DFT results

Compound; Space group; Functional; Electronic permittivity; Ionic permittivity; Refractive index; Birefringence; Reflectance below the gap; Electronic polarisability [Å³ per formula unit]
lead thiosilicate (Pb2SiS4); No. 14; r2SCAN; 6.76; 24.9; 2.60; 0.177; 0.198; 28.4